Relaxed structures from a DFT study of interstitial H near the interface of SiO2 on Si0.5Ge0.5(001) strained to Si

They can include metastable forms and reference structures, such as a clean host or a free molecule. Learned potentials proposed many of the starting structures, and made any amorphous part.

A periodic cell (Ge44H7O69Si89, charge -1), relaxed in r2SCAN:
209
Lattice="10.8886 0 0 0 10.8886 0 0.5626 0.159 30.5215" pbc="T T T"
O 2.868 8.156 0.122
O 8.378 2.661 0.247
Si 4.404 4.129 0.632
Si 1.702 7.077 0.588
Si 3.937 9.317 0.625
Si 1.322 1.243 0.717
Si 9.148 9.093 0.746
Si 7.29 1.531 0.772
Si 9.445 3.775 0.847
Si 7.506 7.344 0.758
Si 2.799 5.372 1.855
Ge 5.623 8.224 1.937
Si 8.314 5.489 1.999
Ge 0.146 8.221 1.964
Si 2.814 10.874 2.003
Ge 5.724 2.786 2.054
Si 8.3 10.812 2.12
Ge 0.101 2.628 2.186
Ge 4.211 6.738 3.284
Ge 4.207 1.394 3.364
Si 1.542 4.071 3.401
Ge 9.72 6.783 3.43
Si 1.482 9.554 3.43
Si 7.026 4.148 3.477
Si 6.89 9.545 3.475
Ge 9.64 1.247 3.583
Si 2.874 8.152 4.7
Si 2.857 2.736 4.812
Ge 5.565 5.43 4.83
Si 8.312 8.184 4.792
Ge 5.531 10.889 4.847
Si 8.323 2.749 4.863
Ge 0.176 5.385 4.855
Ge 0.201 10.836 4.971
Ge 6.948 1.383 6.25
Si 4.184 4.083 6.217
Ge 1.571 6.82 6.212
Ge 7 6.804 6.229
Si 4.173 9.457 6.151
Ge 1.695 1.279 6.345
Si 9.688 4.035 6.266
Si 9.617 9.495 6.253
Ge 0.207 2.704 7.643
Ge 5.576 2.791 7.647
Si 2.869 5.418 7.638
Si 8.32 5.382 7.614
Ge 5.583 8.202 7.619
Ge 11.013 8.166 7.632
Si 8.289 10.861 7.642
Si 3.06 10.623 7.848
H 4.026 9.677 8.755
Si 1.526 4.095 9.05
Ge 4.196 6.815 9.049
Ge 9.635 6.766 9.031
Si 6.929 9.559 9.046
Ge 4.181 1.436 9.057
Ge 9.627 1.37 9.052
Si 6.981 4.098 9.056
Si 1.435 9.507 9.083
Si 2.843 8.22 10.439
Si 8.288 8.184 10.385
Ge 5.55 10.926 10.449
Si 2.869 2.797 10.464
Si 8.3 2.762 10.47
Ge 5.591 5.421 10.463
Ge 11.03 5.401 10.458
Ge 10.979 10.855 10.484
Ge 1.552 1.364 11.843
Si 9.577 9.483 11.831
Si 4.162 9.59 11.84
Ge 6.923 1.404 11.886
Si 4.218 4.092 11.887
Si 9.659 4.077 11.879
Ge 1.557 6.785 11.852
Ge 6.996 6.824 11.859
Ge 10.959 8.117 13.206
Ge 5.574 8.261 13.19
Si 8.217 10.812 13.194
Ge 11.065 2.734 13.261
Si 2.905 5.421 13.277
Si 8.333 5.425 13.28
Si 2.859 10.896 13.316
Ge 5.564 2.8 13.375
Ge 9.608 1.256 14.513
Ge 4.264 6.87 14.629
Si 1.451 9.452 14.552
Si 1.586 4.077 14.661
Si 7.017 4.157 14.743
Si 6.901 9.545 14.676
Ge 4.166 1.403 14.821
Ge 9.637 6.786 14.756
Si 10.934 10.725 15.866
Si 8.37 2.666 15.97
Si 2.796 8.183 15.972
Ge 11.121 5.391 16.095
Ge 5.811 5.718 16.118
Si 8.261 8.242 16.08
Si 3.019 2.999 16.222
Ge 5.606 10.894 16.185
O 1.089 0.877 16.588
Si 10.079 3.609 17.252
Si 7.311 1.17 17.422
Si 4.229 4.609 17.355
Si 1.828 6.586 17.39
Si 3.971 9.608 17.374
Si 9.434 9.757 17.369
Si 0.808 2.004 17.718
O 2.301 2.655 17.721
Ge 6.944 7.185 17.773
O 3.066 5.642 17.915
O 8.409 10.934 17.923
H 3.066 10.553 18.088
O 5.013 3.979 18.642
H 9.661 3.989 18.615
O 6.808 2.009 18.736
O 1.115 7.212 18.719
O 9.993 8.966 18.704
Si 5.343 8.551 18.89
O 11.227 1.207 19.051
Si 6.324 3.409 19.385
O 7.549 4.48 19.429
Si 10.641 7.67 19.443
O 9.602 6.413 19.473
Si 8.015 6.035 19.649
O 5.948 9.841 19.74
O 4.768 7.524 20.051
Si 10.934 1.234 20.631
O 5.856 3.116 20.892
O 11.053 8.132 20.941
O 9.343 1.172 20.993
O 0.676 2.602 21.186
O 7.754 6.334 21.244
Si 5.652 10.405 21.232
O 4.662 0.789 21.294
O 0.713 10.775 21.257
O 3.267 2.966 21.526
Si 4.729 2.345 21.745
Si 4.578 7.669 21.655
O 1.601 4.968 21.904
Si 10.946 9.434 21.892
O 7.05 10.892 21.857
O 3.051 7.271 22.012
Si 8.607 0.252 22.118
Si 1.791 3.349 22.074
O 4.945 9.199 22.066
O 9.365 9.71 22.15
O 5.533 6.672 22.488
Si 7.033 6.111 22.682
Si 2.341 6.071 22.829
O 7.011 4.549 23.14
O 5.228 2.525 23.279
O 0.802 9.156 23.291
O 8.755 0.972 23.549
O 1.529 2.836 23.582
O 3.484 5.238 23.618
O 1.349 6.682 23.941
O 7.726 6.962 23.875
Si 6.226 3.5 24.106
H 1.982 3.251 24.324
Si 0.681 8.056 24.464
O 10.035 7.745 24.77
Si 8.114 1.208 25.005
O 7.228 2.563 24.959
O 5.362 4.369 25.165
Si 3.937 5.117 25.156
Si 8.598 7.211 25.215
O 7.214 10.799 25.422
O 2.768 4.202 25.818
O 4.055 6.577 25.823
O 1.385 8.605 25.791
O 9.35 1.435 26.019
O 8.742 5.805 26.02
O 7.97 8.358 26.18
O 5.454 8.832 26.202
Si 6.9 9.553 26.424
H 2.842 10.594 26.356
O 0.792 2.672 26.665
Si 4.566 7.663 26.915
Si 2.164 9.433 26.942
Si 10.186 2.227 27.148
Si 2.067 3.553 27.125
O 9.39 3.605 27.483
Si 9.001 5.184 27.497
O 3.276 8.402 27.559
O 3.164 2.607 27.834
O 5.32 4.159 27.91
O 6.94 10.167 27.925
O 5.443 6.837 28.006
O 1.657 4.762 28.101
O 1.11 9.953 28.053
O 5.43 1.454 28.233
O 10.223 6.029 28.176
O 7.634 5.352 28.335
O 10.37 1.179 28.372
Si 4.615 2.82 28.517
Si 6.048 5.45 28.598
Si 6.186 0.231 29.001
Si 0.608 5.529 29.063
Si 11.04 10.76 29.082
O 9.93 9.74 29.684
O 1.425 6.727 29.773
H 7.773 7.273 29.846
O 5.108 10.219 29.808
O 7.273 0.91 29.974
O 4.47 3.114 30.099
O 10.915 4.468 30.119
H 2.448 2.311 30.24
O 5.765 5.382 30.195
O 0.978 0.334 30.38

A periodic cell (Ge44H7O69Si89, charge -1), relaxed in r2SCAN:
209
Lattice="10.8886 0 0 0 10.8886 0 0.5626 0.159 30.5215" pbc="T T T"
O 2.847 8.166 0.125
O 8.363 2.669 0.245
Si 4.392 4.146 0.641
Si 1.682 7.088 0.593
Si 3.922 9.32 0.63
Si 1.313 1.231 0.712
Si 9.133 9.099 0.748
Si 7.274 1.542 0.77
Si 9.432 3.78 0.844
Si 7.49 7.348 0.759
Si 2.794 5.399 1.869
Ge 5.606 8.226 1.94
Si 8.3 5.495 1.998
Ge 0.129 8.228 1.974
Si 2.803 10.876 2.013
Ge 5.71 2.796 2.059
Si 8.278 10.82 2.115
Ge 0.092 2.622 2.17
Ge 4.19 6.771 3.319
Ge 4.214 1.381 3.372
Si 1.524 4.077 3.377
Ge 9.704 6.782 3.434
Si 1.482 9.551 3.443
Si 7.01 4.161 3.482
Si 6.871 9.552 3.47
Ge 9.612 1.262 3.569
Si 2.883 2.779 4.781
Ge 0.17 5.378 4.843
Ge 5.547 5.44 4.845
Si 2.858 8.175 4.765
Si 8.288 8.191 4.784
Si 8.308 2.762 4.866
Ge 0.14 10.813 4.948
Ge 5.524 10.872 4.872
Ge 1.532 1.428 6.223
Ge 6.942 1.391 6.249
Ge 1.535 6.809 6.219
Ge 6.969 6.834 6.237
Si 4.137 9.514 6.242
Si 4.179 4.092 6.25
Si 9.653 4.068 6.263
Si 9.563 9.498 6.265
Si 2.856 0.041 7.595
Si 8.293 5.405 7.627
Ge 10.959 8.154 7.606
Ge 11.022 2.748 7.685
Ge 5.583 2.782 7.662
Si 2.857 5.435 7.654
Ge 5.568 8.216 7.651
Si 8.275 10.883 7.655
H 2.712 8.357 7.91
Si 1.742 9.3 8.829
Ge 4.178 1.382 9.03
Ge 9.626 6.768 9.047
Ge 9.669 1.299 9.095
Si 1.548 4.078 9.062
Si 7.006 4.071 9.069
Ge 4.214 6.796 9.081
Si 6.951 9.546 9.063
Si 8.3 8.176 10.42
Ge 0.243 10.701 10.357
Si 2.874 2.739 10.472
Si 8.332 2.728 10.471
Ge 5.622 5.388 10.471
Ge 11.039 5.392 10.458
Si 2.896 8.177 10.524
Ge 5.543 10.887 10.453
Ge 1.529 1.303 11.82
Si 9.628 9.508 11.796
Ge 6.922 1.392 11.876
Si 4.228 4.062 11.876
Si 9.673 4.06 11.883
Ge 1.542 6.771 11.88
Ge 7.008 6.802 11.873
Si 4.184 9.571 11.896
Ge 11.083 2.707 13.25
Ge 10.95 8.124 13.212
Ge 5.605 8.239 13.219
Si 8.233 10.791 13.17
Si 2.916 5.396 13.27
Si 8.349 5.409 13.289
Si 2.858 10.896 13.328
Ge 5.567 2.782 13.378
Ge 9.608 1.244 14.499
Ge 4.27 6.848 14.631
Si 1.461 9.439 14.558
Si 1.597 4.052 14.658
Si 7.026 4.139 14.743
Si 6.932 9.535 14.684
Ge 4.175 1.388 14.83
Ge 9.65 6.774 14.763
Si 10.937 10.716 15.861
Si 8.379 2.65 15.969
Si 2.803 8.163 15.974
Ge 11.138 5.376 16.091
Ge 5.819 5.7 16.122
Si 8.279 8.228 16.092
Si 3.028 2.984 16.228
Ge 5.621 10.877 16.186
O 1.086 0.877 16.58
Si 10.084 3.602 17.248
Si 7.322 1.156 17.425
Si 4.238 4.593 17.362
Si 1.837 6.569 17.397
Si 3.98 9.592 17.37
Si 9.448 9.747 17.376
Si 0.809 1.996 17.717
O 2.305 2.642 17.726
Ge 6.948 7.174 17.777
O 3.078 5.628 17.924
O 8.419 10.92 17.93
H 3.071 10.539 18.077
H 9.662 3.988 18.608
O 6.822 1.999 18.738
O 5.022 3.965 18.65
O 1.122 7.194 18.726
O 10.012 8.961 18.711
Si 5.346 8.543 18.892
O 11.227 1.193 19.047
Si 6.336 3.397 19.39
O 7.558 4.471 19.438
Si 10.65 7.661 19.449
O 9.605 6.409 19.481
Si 8.019 6.028 19.654
O 5.95 9.835 19.743
O 4.77 7.519 20.055
Si 10.938 1.228 20.629
O 5.87 3.102 20.898
O 11.06 8.124 20.948
O 9.347 1.172 20.998
O 0.685 2.597 21.176
O 7.754 6.331 21.248
Si 5.653 10.401 21.233
O 4.661 0.784 21.298
O 0.715 10.77 21.259
O 3.275 2.968 21.52
Si 4.733 2.34 21.745
Si 4.577 7.666 21.658
O 1.604 4.965 21.899
Si 10.946 9.429 21.893
O 7.051 10.891 21.857
O 3.05 7.272 22.016
Si 8.608 0.249 22.118
Si 1.796 3.346 22.066
O 4.948 9.195 22.069
O 9.365 9.706 22.146
O 5.53 6.668 22.492
Si 7.031 6.11 22.685
Si 2.338 6.069 22.827
O 7.009 4.55 23.147
O 5.224 2.524 23.282
O 0.795 9.156 23.297
O 8.755 0.965 23.553
O 1.533 2.831 23.573
O 3.479 5.239 23.621
O 1.338 6.676 23.935
O 7.721 6.965 23.878
Si 6.222 3.499 24.109
H 1.986 3.243 24.316
Si 0.675 8.05 24.465
O 10.029 7.743 24.78
Si 8.11 1.206 25.006
O 7.225 2.562 24.959
O 5.355 4.366 25.169
Si 3.932 5.118 25.158
Si 8.59 7.214 25.22
O 7.206 10.8 25.425
O 2.76 4.206 25.82
O 4.052 6.577 25.827
O 1.386 8.594 25.79
O 9.342 1.434 26.026
O 8.727 5.806 26.024
O 7.961 8.361 26.186
O 5.445 8.834 26.203
Si 6.89 9.556 26.427
H 2.83 10.593 26.359
O 0.781 2.68 26.667
Si 4.559 7.665 26.918
Si 2.155 9.428 26.942
Si 2.055 3.562 27.126
Si 10.177 2.229 27.153
O 9.379 3.607 27.489
Si 8.989 5.186 27.501
O 3.269 8.402 27.564
O 3.148 2.618 27.842
O 5.307 4.167 27.919
O 6.921 10.176 27.927
O 5.438 6.845 28.012
O 1.091 9.944 28.047
O 1.645 4.774 28.099
O 5.409 1.464 28.247
O 10.21 6.035 28.177
O 7.625 5.353 28.343
O 10.367 1.181 28.378
Si 4.596 2.832 28.527
Si 6.039 5.457 28.605
Si 6.167 0.238 29.005
Si 0.595 5.537 29.063
Si 11.03 10.754 29.079
O 9.916 9.74 29.684
O 1.409 6.733 29.779
H 7.755 7.283 29.847
O 5.092 10.224 29.814
O 7.255 0.917 29.977
O 4.445 3.136 30.109
O 10.903 4.474 30.117
H 2.446 2.291 30.232
O 5.759 5.392 30.203
O 0.978 0.315 30.377

A periodic cell (Ge44H7O69Si89, net moment 1 μB), relaxed in r2SCAN:
209
Lattice="10.8886 0 0 0 10.8886 0 0.5626 0.159 30.5215" pbc="T T T"
O 2.827 8.197 0.101
O 8.362 2.686 0.228
Si 4.383 4.159 0.618
Si 1.67 7.111 0.558
Si 3.91 9.343 0.599
Si 1.303 1.255 0.695
Si 7.269 1.56 0.742
Si 7.483 7.361 0.743
Si 9.121 9.117 0.732
Si 9.429 3.8 0.821
Si 2.781 5.424 1.833
Ge 0.12 8.245 1.949
Ge 5.589 8.242 1.905
Ge 5.71 2.815 2.035
Si 8.295 5.509 1.983
Si 2.799 10.898 1.99
Si 8.26 10.838 2.096
Ge 0.087 2.652 2.156
Ge 4.203 1.412 3.344
Ge 4.189 6.778 3.287
Si 1.513 4.124 3.353
Ge 9.691 6.809 3.414
Si 1.473 9.57 3.412
Si 6.837 9.572 3.441
Ge 9.603 1.281 3.54
Si 7.007 4.174 3.465
Si 2.876 2.824 4.737
Si 2.861 8.191 4.723
Si 8.252 8.21 4.745
Si 8.309 2.778 4.847
Ge 0.157 5.414 4.835
Ge 5.541 5.451 4.823
Ge 5.514 0.024 4.854
Ge 0.129 10.827 4.912
Ge 6.947 1.405 6.237
Ge 1.534 1.453 6.155
Si 4.177 4.104 6.231
Si 9.652 4.086 6.248
Ge 1.564 6.829 6.2
Ge 6.955 6.846 6.217
Si 4.137 9.521 6.202
Si 9.551 9.5 6.211
Si 2.83 0.052 7.538
Si 2.854 5.437 7.649
Si 8.291 5.424 7.614
Ge 5.555 8.232 7.638
Ge 10.952 8.165 7.553
Si 8.276 10.875 7.633
Ge 0.15 2.758 7.654
Ge 5.571 2.782 7.652
Si 1.253 9.784 8.749
Ge 4.173 1.355 9.014
Ge 9.651 6.771 9.032
Ge 9.614 1.37 9.054
Si 1.546 4.079 9.055
Si 6.995 4.087 9.056
Ge 4.247 6.766 9.072
Si 6.95 9.55 9.051
H 2.184 8.848 9.724
Si 2.894 2.744 10.45
Si 8.3 8.166 10.396
Ge 5.55 10.881 10.448
Si 8.302 2.759 10.474
Ge 5.635 5.388 10.486
Ge 11.039 5.379 10.456
Ge 10.991 10.88 10.476
Si 3.087 7.97 10.738
Si 9.615 9.46 11.815
Ge 1.588 1.338 11.855
Ge 6.927 1.385 11.878
Si 4.239 4.051 11.882
Si 9.68 4.053 11.891
Ge 1.539 6.682 11.941
Ge 7.029 6.8 11.882
Si 4.254 9.565 11.943
Ge 10.975 8.106 13.227
Si 8.241 10.784 13.179
Ge 11.094 2.708 13.271
Si 2.931 5.343 13.32
Si 8.367 5.402 13.302
Ge 5.656 8.228 13.264
Si 2.883 10.875 13.347
Ge 5.585 2.774 13.387
Ge 9.623 1.232 14.506
Ge 4.29 6.828 14.644
Si 1.477 9.427 14.574
Si 1.613 4.017 14.71
Si 6.978 9.525 14.722
Ge 4.199 1.38 14.845
Si 7.043 4.133 14.758
Ge 9.667 6.761 14.783
Si 10.951 10.71 15.873
Si 8.403 2.642 15.979
Si 2.823 8.149 15.983
Ge 11.154 5.364 16.115
Ge 5.835 5.689 16.142
Si 8.314 8.216 16.126
Ge 5.649 10.872 16.197
Si 3.046 2.954 16.268
O 1.1 0.882 16.571
Si 10.105 3.588 17.271
Si 7.345 1.152 17.44
Si 4.254 4.579 17.385
Si 1.853 6.564 17.417
Si 3.999 9.59 17.366
Si 9.476 9.742 17.406
Si 0.828 1.975 17.739
O 2.332 2.604 17.763
Ge 6.963 7.167 17.794
O 3.09 5.615 17.932
O 8.438 10.914 17.939
H 3.084 10.546 18.052
H 9.665 3.973 18.623
O 6.844 2.001 18.742
O 5.043 3.963 18.669
O 1.141 7.194 18.74
O 10.043 8.967 18.739
Si 5.354 8.544 18.899
O 11.232 1.152 19.046
Si 6.357 3.393 19.41
O 7.579 4.468 19.448
O 9.623 6.409 19.485
Si 10.671 7.659 19.476
Si 8.04 6.023 19.671
O 5.954 9.837 19.742
O 4.759 7.519 20.044
Si 10.952 1.21 20.634
O 5.893 3.088 20.911
O 9.362 1.159 20.995
O 11.077 8.115 20.974
O 0.705 2.589 21.148
Si 5.662 10.395 21.241
O 4.672 0.779 21.308
O 7.768 6.337 21.255
O 0.734 10.761 21.273
O 3.291 2.971 21.51
Si 4.57 7.659 21.651
Si 4.743 2.336 21.755
O 1.606 4.959 21.891
Si 10.964 9.425 21.918
O 7.066 10.875 21.854
O 3.043 7.27 22.008
Si 8.62 0.244 22.123
Si 1.808 3.34 22.052
O 4.954 9.184 22.065
O 9.383 9.705 22.165
O 5.523 6.649 22.466
Si 7.026 6.109 22.685
Si 2.337 6.064 22.823
O 7.015 4.549 23.144
O 5.225 2.527 23.292
O 0.812 9.153 23.321
O 8.757 0.98 23.547
O 1.54 2.814 23.554
O 3.484 5.238 23.612
O 1.342 6.667 23.938
O 7.691 6.977 23.88
Si 6.226 3.506 24.113
H 1.992 3.223 24.3
Si 0.669 8.033 24.474
O 10.018 7.723 24.751
Si 8.11 1.214 25.001
O 7.229 2.571 24.966
Si 3.934 5.124 25.149
O 5.362 4.381 25.168
Si 8.577 7.216 25.211
O 7.207 10.806 25.41
O 2.765 4.207 25.81
O 4.044 6.585 25.82
O 1.347 8.56 25.824
O 9.341 1.433 26.025
O 8.705 5.806 26.014
O 7.968 8.37 26.181
O 5.448 8.84 26.184
H 2.791 10.585 26.313
Si 6.891 9.562 26.41
O 0.774 2.692 26.653
Si 4.558 7.678 26.901
Si 2.141 9.427 26.934
Si 10.174 2.239 27.142
Si 2.049 3.572 27.111
O 9.373 3.613 27.485
Si 8.976 5.19 27.488
O 3.275 8.422 27.554
O 3.134 2.627 27.842
O 5.29 4.185 27.91
O 6.917 10.186 27.912
O 5.437 6.862 28.001
O 1.639 4.789 28.082
O 1.105 9.96 28.062
O 5.407 1.483 28.225
O 10.195 6.046 28.162
O 7.617 5.356 28.342
O 10.371 1.199 28.376
Si 4.587 2.845 28.511
Si 6.031 5.472 28.589
Si 6.164 0.255 28.977
Si 0.587 5.555 29.035
Si 11.027 10.771 29.074
O 9.907 9.757 29.675
O 1.396 6.758 29.751
H 7.757 7.285 29.833
O 5.085 10.251 29.795
O 7.249 0.933 29.957
O 4.443 3.14 30.099
O 10.907 4.5 30.108
H 2.43 2.308 30.208
O 5.748 5.41 30.191
O 0.951 0.332 30.392

A periodic cell (Ge44H7O69Si89, net moment 1 μB), relaxed in r2SCAN:
209
Lattice="10.8886 0 0 0 10.8886 0 0.5626 0.159 30.5215" pbc="T T T"
O 2.876 8.202 0.11
O 8.397 2.701 0.232
Si 4.419 4.159 0.612
Si 1.714 7.116 0.556
Si 3.955 9.35 0.613
Si 1.335 1.26 0.697
Si 7.31 1.566 0.738
Si 7.522 7.362 0.745
Si 9.168 9.11 0.72
Si 9.463 3.81 0.835
Si 2.818 5.427 1.823
Ge 5.642 8.249 1.923
Si 2.83 0.013 1.994
Ge 5.745 2.817 2.031
Si 8.328 5.516 1.997
Ge 0.158 8.24 1.952
Si 8.324 10.841 2.073
Ge 0.125 2.657 2.164
Ge 4.242 1.413 3.343
Si 1.551 4.14 3.348
Ge 4.221 6.78 3.282
Ge 9.733 6.808 3.429
Si 1.506 9.569 3.413
Si 6.934 9.574 3.439
Ge 9.641 1.279 3.543
Si 7.037 4.174 3.468
Si 2.914 2.839 4.728
Si 2.889 8.188 4.722
Ge 5.599 0.034 4.818
Si 8.343 2.776 4.847
Ge 0.193 5.414 4.849
Ge 5.569 5.455 4.82
Si 8.329 8.214 4.791
Ge 0.164 10.82 4.918
Ge 1.551 1.484 6.122
Si 4.231 9.521 6.136
Ge 6.986 1.41 6.247
Si 4.21 4.106 6.232
Ge 1.592 6.836 6.218
Ge 6.982 6.843 6.22
Si 9.678 4.078 6.257
Si 9.63 9.508 6.279
Si 3.06 0.202 7.347
Si 2.876 5.429 7.647
Si 8.289 5.402 7.614
Ge 11.001 8.129 7.644
Ge 5.573 8.225 7.635
Ge 0.172 2.745 7.666
Ge 5.61 2.799 7.654
Si 8.294 10.871 7.651
H 2.107 10.24 8.331
Ge 4.217 1.394 9.019
Ge 9.623 6.739 9.043
Ge 9.645 1.345 9.07
Si 1.549 4.085 9.06
Si 6.991 4.101 9.075
Ge 4.2 6.815 9.07
Si 6.949 9.548 9.058
Si 1.254 9.263 9.365
Si 8.285 8.159 10.407
Si 2.873 2.734 10.452
Si 8.302 2.743 10.481
Ge 5.591 5.411 10.486
Ge 11.023 5.367 10.467
Ge 5.534 10.872 10.451
Si 2.849 8.128 10.552
Ge 10.942 10.847 10.582
Ge 1.56 1.347 11.879
Ge 6.901 1.383 11.883
Si 9.656 4.048 11.901
Si 4.211 4.05 11.885
Ge 1.53 6.707 11.915
Ge 6.994 6.805 11.888
Si 9.537 9.457 11.88
Si 4.159 9.562 11.884
Ge 10.947 8.093 13.231
Ge 5.572 8.229 13.228
Si 8.163 10.78 13.223
Ge 11.056 2.708 13.291
Si 2.899 5.35 13.315
Si 8.334 5.403 13.303
Ge 5.559 2.776 13.387
Si 2.856 10.875 13.35
Ge 9.58 1.224 14.518
Ge 4.255 6.825 14.646
Si 1.445 9.424 14.574
Si 1.573 4.034 14.708
Si 6.876 9.52 14.725
Ge 4.167 1.383 14.846
Si 7.014 4.133 14.761
Ge 9.631 6.762 14.787
Si 10.92 10.704 15.875
Si 8.367 2.641 15.988
Si 2.791 8.148 15.985
Ge 11.113 5.368 16.126
Ge 5.808 5.694 16.14
Si 8.257 8.222 16.106
Ge 5.588 10.873 16.223
Si 3.015 2.967 16.255
O 1.072 0.876 16.569
Si 10.074 3.583 17.277
Si 7.305 1.15 17.446
Si 4.226 4.584 17.381
Si 1.823 6.564 17.416
Si 3.949 9.582 17.394
Si 9.432 9.739 17.393
Si 0.804 1.974 17.732
O 2.305 2.609 17.748
Ge 6.938 7.168 17.793
O 3.061 5.617 17.933
O 8.402 10.913 17.938
H 3.021 10.513 18.096
H 9.646 3.96 18.636
O 5.015 3.96 18.663
O 1.117 7.201 18.738
O 9.996 8.951 18.72
O 6.811 1.997 18.753
Si 5.335 8.54 18.908
O 11.218 1.157 19.046
Si 6.328 3.396 19.409
O 7.551 4.469 19.439
O 9.603 6.4 19.479
Si 10.642 7.657 19.466
Si 8.018 6.022 19.665
O 5.937 9.837 19.744
O 4.768 7.509 20.062
Si 10.941 1.213 20.633
O 5.866 3.105 20.914
O 9.351 1.158 20.993
O 11.049 8.121 20.962
O 0.693 2.59 21.155
Si 5.655 10.397 21.245
O 4.668 0.783 21.313
O 7.752 6.334 21.251
O 0.725 10.762 21.267
O 3.276 2.962 21.536
Si 4.574 7.66 21.668
Si 4.734 2.337 21.766
O 1.601 4.96 21.897
Si 10.956 9.427 21.913
O 7.06 10.874 21.857
O 3.045 7.267 22.015
Si 8.614 0.248 22.126
Si 1.791 3.34 22.064
O 4.947 9.189 22.073
O 9.379 9.71 22.179
O 5.529 6.661 22.496
Si 7.032 6.109 22.691
Si 2.338 6.06 22.827
O 7.02 4.548 23.145
O 5.233 2.523 23.299
O 0.822 9.149 23.304
O 8.756 0.993 23.545
O 1.51 2.825 23.568
O 3.487 5.231 23.611
O 1.35 6.666 23.947
O 7.721 6.97 23.878
Si 6.234 3.505 24.117
H 1.969 3.229 24.311
Si 0.688 8.042 24.471
O 10.037 7.742 24.763
Si 8.123 1.221 25.005
O 7.235 2.574 24.976
Si 3.944 5.127 25.148
O 5.371 4.384 25.169
Si 8.601 7.216 25.211
O 7.229 10.807 25.417
O 2.778 4.214 25.816
O 4.06 6.59 25.812
O 1.381 8.582 25.809
O 9.361 1.444 26.022
O 8.742 5.807 26.015
O 7.981 8.363 26.183
O 5.467 8.845 26.184
H 2.844 10.589 26.304
Si 6.913 9.561 26.413
O 0.801 2.689 26.662
Si 4.579 7.678 26.896
Si 2.179 9.439 26.923
Si 10.196 2.241 27.144
Si 2.075 3.57 27.119
O 9.402 3.617 27.492
Si 9.009 5.195 27.49
O 3.297 8.423 27.552
O 3.167 2.626 27.84
O 5.327 4.181 27.907
O 6.945 10.18 27.917
O 5.46 6.858 27.992
O 1.147 9.982 28.048
O 1.669 4.782 28.097
O 5.439 1.479 28.223
O 10.229 6.048 28.166
O 7.648 5.365 28.339
O 10.387 1.197 28.375
Si 4.621 2.843 28.507
Si 6.061 5.472 28.582
Si 6.201 0.258 28.98
Si 0.621 5.562 29.043
Si 11.063 10.776 29.066
O 1.437 6.769 29.748
O 9.959 9.741 29.661
H 7.791 7.277 29.837
O 5.13 10.259 29.812
O 7.293 0.944 29.948
O 4.479 3.138 30.096
O 10.941 4.52 30.128
H 2.468 2.315 30.215
O 5.779 5.412 30.185
O 0.982 0.343 30.387
